Simulation summary

Nb(CH3)2(ads) → Nb(CH2)(CH3)(ads) + H(ads) on Si-terminated NbSi2(10-12); harmonic transition-state theory on RPBE//rev-vdW-DF2 (remark: a bond is so stretched that an adsorbate may be little more than its pieces); log10 k_f(200 °C) in s⁻¹ 4.3; log10 k_f(300 °C) in s⁻¹ 5.8; log10 k_f(400 °C) in s⁻¹ 6.8
oxygen vacancy near the a-HfO2/a-InGaZnO4 interface, 1.5 Å into the amorphous HfO2 from interface 2, total charge +2, reaction: among the atoms of H in the O vacancy + H on a nearby anion, a step that breaks Hf-O, Hf-O, Hf-O and O-H and forms Hf-O, Hf-O and O-H; r2SCAN + transition-state theory with a kT/h prefactor (remark: one path at one site in one model; a more direct path may be much lower; not checked against measurements); log₁₀ of the forward reaction rate (s⁻¹) including zero-point energy at 125 °C -3.1; log₁₀ of the forward reaction rate (s⁻¹) including zero-point energy at 400 °C 3.7; decadic logarithm of the ZPVE-corrected rate constant of the reverse reaction in s⁻¹ at 125 °C -2.6; decadic logarithm of the ZPVE-corrected rate constant of the reverse reaction in s⁻¹ at 400 °C 4.0
the aqueous half-reaction [RuO2(OH)(H2O)2]⁺ + H2O + 2 e⁻ ⇌ [Ru(OH)5(H2O)]⁻; ωB97M-V/SMD//B3LYP-D4 with 12 explicit outer waters (remark: the method's mean absolute error on like measurements is 0.19 V; a closed shell was kept, though an open one is lower); E⁰ vs. standard hydrogen electrode 1.20 V
non-crystalline Al2O3 with 7.2 surface OH groups per square nanometer, reaction OH* + Hacac → acac* + H2O (Hacac = acetylacetone (enol)), surface cell area 1.11 nm², p = 10 Pa; transition-state theory on optB88-vdW//r2SCAN+rVV10 (remark: not checked against measurements; one patch of a glass that a learned potential made; other bonds change too; the slab has a lower form); Arrhenius-form activation energy for release of the gaseous product from the surface at 250 °C 0.72 eV; log10 of the desorption rate constant of the gaseous product in s⁻¹ at 250 °C 9.6
substitutional H on an O site in amorphous indium zinc oxide (In/Zn = 1/3), Zn–H–In bridge in charge state -1, Zn–H 1.67 Å, H–In 2.00 Å, min. H···O separation 2.41 Å; DFT (r2SCAN) (remark: a learned potential made the glass; this method's wavenumbers just missed their lab check); harmonic ν_max of H 1364 cm-1; Bader charge of the hydrogen atom -0.44 e
wurtzite AlN in P63mc, Si on Al's site, in the growth that favours it most, with chemical potentials relative to the elements of 0 eV for Si and -1.02 eV for Al; r2SCAN with HSE06 band edges (remark: not checked against measurements); defect formation energy of the +1 charge state for E_F at the valence band edge -3.12 eV; defect formation energy of the -1 charge state for E_F at the valence band edge 8.28 eV; defect formation energy E^f for a mid-gap Fermi level -0.32 eV
β-Ga2O3 in C2/m, Sb migration by the interstitial mechanism, path: the lowest for long-range travel along one line, charge +3; DFT (r2SCAN) (remark: a rival form or path lies close; not checked against measurements); lowest principal value of the migration dipole tensor, P_saddle − ⟨P_ground⟩ with the ground state averaged over its orientations (positive when it dilates the lattice) -2.6 eV; intermediate principal component of the activation elastic dipole, saddle point minus orientation-averaged ground state (positive if it expands the crystal) 10.1 eV; largest principal value of the saddle-point elastic dipole tensor relative to the orientationally averaged ground-state dipole tensor (positive for lattice expansion) 19.7 eV
charge-compensated Nb-doped monoclinic ZrO2 (P21/c) with Nb on 12.5% of the metal sites and metal vacancies on 3.12% of the metal sites, fully relaxed Zr27Nb4O64 supercell, one special quasi-random structure; DFT (LDA); ⟨ε^S⟩, static relative permittivity 20.5; smallest principal value of ε_r^S (static) 16.8; middle principal static relative permittivity at fixed strain 21.5; maximum principal static dielectric constant, strain-clamped 23.2
MgCl2(10-14), ligand transfer Cl* + Sn(acac)2 → acac* + SnCl(acac), which hands acac to a top Mg atom (originally bonded to 5 Cl), 1.56 nm² cell; HSE06-D3(BJ)//r2SCAN+rVV10 (remark: r2SCAN+rVV10 missed its lab check on barriers; a lower path may exist); reaction barrier with respect to the adsorbed reactant 0.55 eV; TS energy relative to separated reactants -1.24 eV; reverse reaction barrier with an intermediate as the initial state 0.41 eV; overall barrier including desorption (largest rise from any state to a later one) 1.13 eV
diamond cubic Si, Ga_Si-C_i, charge state 0, C_2v symmetry; PBEsol at r2SCAN's lattice; C–Si separation averaged over 2 neighbours of the defect's carbon atom (64-site supercell, single-k-point sampling) 1.813 Å
gas-phase reaction Sn(CF3)4 → Sn(CF3)3 + CF3; a collision-limit estimate on CCSD(T)//PBE0-D3(BJ) (remark: not checked against measurements); log10 of an upper bound on the high-pressure rate constant in s⁻¹ at 200 °C -8.4; log10 of an upper bound on the high-pressure rate constant in s⁻¹ at 300 °C -3.4; log10 of an upper bound on the high-pressure rate constant in s⁻¹ at 400 °C 0.1
RuAl in Pm-3m, randomly placed Ru atoms on Al sites, Al-site fraction 6%, overall site fraction 2.8/100, no phonons, direction-averaged; LDA + Kubo-Greenwood on PBEsol geometries (remark: not checked against measurements; run without spin, though such a defect may be magnetic); ρ_0 24.5 μΩ cm; specific residual resistivity of the defects ρ_0/c 8.7 μΩ cm per % of sites
one phosphorus atom incorporated on the aluminum sublattice of IrAl at 4.4 Å below the Al/Ir-terminated (110) face; BEEF-vdW on rescaled rev-vdW-DF2 geometries (remark: the same calculation in rev-vdW-DF2 missed its lab check on pure metals); ΔE for host + PH3(g) → host with P in place of one Al + 3/2 H2(g) + Al(s) 2.63 eV
substitutional hydrogen on an oxygen site (H_O) in amorphous In2O3, average over sites, Fermi energy at the conduction band bottom, with respect to ½O2 and ½H2; DD-PBE0 (remark: a learned potential made the glass; not checked against measurements; only 7 of 21 sites gave a value; some of its traps are shallow in r2SCAN, and may ionise in a larger cell); formation energy of the defect in the -1 charge state 4.44 eV
gaseous La(iPrCp)2, name: bis(isopropylcyclopentadienyl)lanthanum; ωB97X-D3(BJ); zero-point energy 9.198 eV
bare monoclinic HfO2(-111), etch step CH2F2(g) → CH2F (on 1 Hf and 1 O) + F (on 1 Hf) (CH2F2 breaking its C-F bond), 1.31 nm² cell; r2SCAN+rVV10; change in zero-point energy from the adsorbed state to the transition state -0.06 eV; change in zero-point energy from the separated reactants to the transition state 0.00 eV; ΔZPE of adsorption before reaction 0.05 eV; zero-point energy correction to the reaction energy, from separated reactants to product 0.02 eV
breaking of the Si-Sn bond in a cluster model of SiGeSn, SiH2(OH)-SnH3, on reaction with HF2⁻ in the aqueous phase, direct mechanism with no adduct intermediate, 3 additional explicit waters, etchant concentration 1 mol/L; PBE0-D3(BJ)/SMD//B3LYP-D4 (remark: this method missed its lab check); overall free-energy barrier ΔG‡ (25 °C, largest climb from the reactants or any earlier minimum) 56.7 kJ mol⁻¹; log10 of the pseudo-first-order Eyring rate constant per bond in s⁻¹ at 25 °C and 1 mol/L etchant 2.9
the gas-phase dissociation C2F3I⁺ → CF2CI⁺ + F, parent molecule: trifluoroiodoethylene; ωB97M-V//ωB97X-D3(BJ) (remark: not checked against measurements); 0 K dissociation energy 4.57 eV
amorphous In-Ga-Zn-O (In:Ga:Zn = 2:1:2), metal atom (of those within 4 Å) whose 1s level changes most at interstitial H (charge +1); r2SCAN ΔSCF (remark: not checked against measurements; a learned potential made the glass; without the cell's charged background, about 0.2 eV higher per unit of positive charge; some sites include a lasting rearrangement of the glass); avg. ΔBE(In 3d) (6 In sites, vs. mean In BE of the defect-free film) 0.24 eV; In 3d binding energy minus its mean value in the defect-free film (minimum over 6 In sites) -0.09 eV; In 3d binding energy minus its mean over In atoms in the defect-free film, highest of 6 sites where the atom in question is In 0.43 eV; In 3d ⟨ΔE_b⟩ over the 3 sites with bonds to 5 O (zero at the mean In binding energy of the film without defects) 0.35 eV; In 3d ⟨ΔE_b⟩ over the 3 sites with bonds to 6 O (zero at the mean In binding energy of the film without defects) 0.12 eV
a-InGaZnO4 model prepared by cooling at 3 K/ps, O atom (of a hydroxyl; neighbours Zn at 1.96 Å (which has 4 O), In at 2.17 Å (6 O); H at 0.983 Å; 0.98 Å from the defect) at interstitial H (charge +1; as a hydroxyl; nearest metals Zn at 2.3 Å, Ga at 2.4 Å, In at 2.5 Å, In at 2.8 Å and Zn at 3.0 Å); r2SCAN with a full core hole (remark: such values missed their lab check; a learned potential made the glass; includes a lasting rearrangement of the glass); O K-edge XANES onset shift (same atom, with defect minus without) 1.39 eV; shift in the center of gravity of the O K-edge absorption relative to the same atom without the defect 0.54 eV
Pca2₁ ZrO2 with 3.12% Mg on cation sites, compensated by vacancies on 1.56% of O sites, fully relaxed Zr31MgO63 supercell, one special quasi-random structure; r2SCAN+rVV10; ECN(Mg) 5.5; mean bond length at Mg sites 2.106 Å; ECN(Zr) 6.7; mean bond length at Zr sites 2.143 Å; ECN(O) 3.4; mean bond length at O sites 2.141 Å
the gas-phase dissociative ionization e⁻ + La(OMe) → La + OCH3⁺ (rearranged) + 2 e⁻; B2GP-PLYP-D3(BJ)//ωB97X-D3(BJ) (remark: not checked against measurements; spin-contaminated; an atom's spin-orbit lowering may be too small); thermodynamic energy threshold E_thr at 0 K 12.21 eV
amorphous In-Ga-Zn oxide (In:Ga:Zn = 2:1:1), O atom (neighbours Zn at 1.96 Å (which has 5 O), Zn at 1.96 Å (4 O), In at 2.18 Å (6 O), In at 2.33 Å (5 O); 2.32 Å from the defect) at interstitial H (charge 0; as H on metal; nearest metals Zn at 1.7 Å, In at 2.1 Å, Zn at 2.6 Å, In at 2.8 Å and In at 3.0 Å); LAK on r2SCAN geometries (remark: a learned potential made the glass; the structure isn't a minimum in HSE06; this form is never the stable one in HSE06); ¹⁷O isotropic hfcc -35.2 MHz; smallest-magnitude principal value of the ¹⁷O hyperfine tensor -10.3 MHz; ¹⁷O hyperfine coupling A_yy (intermediate-magnitude principal value) -10.4 MHz; ¹⁷O hyperfine principal value (largest in magnitude) -84.8 MHz
the gas-phase reaction [Ag(OtBu)]2 → 2 Ag(OtBu); a collision-limit estimate on CCSD(T)//PBE0-D3(BJ) (remark: not checked against measurements); log10 of an upper bound on the high-pressure rate constant in s⁻¹ at 200 °C -1.6; log10 of an upper bound on the high-pressure rate constant in s⁻¹ at 300 °C 2.1; log10 of an upper bound on the high-pressure rate constant in s⁻¹ at 400 °C 4.7
bare (110) face of molybdenum, reaction AlMe2(OiPr) → C5H12AlO* + H* (by C-H scission; AlMe2(OiPr) = isopropoxodimethylaluminium), lateral cell area: 1.12 nm²; rev-vdW-DF2//r2SCAN+rVV10 (remark: r2SCAN+rVV10 missed its lab check on barriers; a lower path may exist; other bonds change too); energy barrier with respect to the adsorbed state 0.28 eV; TS energy relative to separated reactants -2.22 eV; largest barrier from a minimum on the path itself 0.46 eV
Sc-doped zinc-blende AlN (29.2% of cations replaced), fully relaxed Al34Sc14N48 supercell, one special quasi-random structure; HSE06 on r2SCAN+rVV10 geometries (remark: not checked against measurements); energy referenced to the wurtzite polymorph 110.3 meV per formula unit
splitting of a free AsOBr molecule into neutral AsBr and O fragments; PBE0-D3(BJ)//ωB97X-D3(BJ) (remark: not checked against measurements); bond dissociation energy at 0 K 4.93 eV
amorphous In-Ga-Zn-O (In:Ga:Zn = 2:2:1), Ga atom (bonded to 5 O at 1.88 to 2.02 Å), non-defective cell, melt-quench realization 7; HSE06 on r2SCAN geometries (remark: such values missed their lab check; a learned potential made the glass); nuclear quadrupole coupling constant C_Q of ⁷¹Ga 7.9 MHz
COH/Rh(211); rev-vdW-DF2 (remark: this method missed its lab check); energy of formation from CH4(g), H2O(g) and H2(g) 0.90 eV
adsorbate-free W (110) facet, surface W atom (bonded to 10 W, and to Si of the adsorbate; level with the adsorbate-free surface's top heavy atom) beside reacted SiHCl3 (split into Cl2HSi (on W) and Cl (on W)), areal coverage of 0.88 per square nanometer; RPBE ΔSCF on r2SCAN+rVV10 geometries (remark: its lab check passed, but had no case like this; other products may be lower); Fermi-referenced W 4f7/2 XPS binding energy calibrated to a single measured peak 31.22 eV; ΔE_B(W 4f7/2) relative to the substrate line -0.17 eV
surface reaction W(CH3)2* + H* → W(CH3)* + CH4* on the Si-terminated (112) surface of tetragonal WSi2; RPBE//rev-vdW-DF2 (remark: a much lower path may exist); barrier height from the separately adsorbed reactants 1.19 eV
gas-phase reaction Hf(CH3O)(MeCp)2(CH3) + Si(NH2)4 → Hf(NHSi(NH2)3)(CH3O)(MeCp)(CH3) + MeCpH, second reactant: a molecular model of an amino group; surface modeled: silicon nitride; MeCpH: 1-methylcyclopentadiene; ωB97X-D3(BJ) (remark: another of the model's groups binds in the highest saddle, which may lie too low); ΔS‡ (298 K, 1 bar, singlet path, vs. separated reactants) -202.0 J/(mol K); ΔE_ZPE (singlet TS minus separated reactants) -6.3 kJ mol⁻¹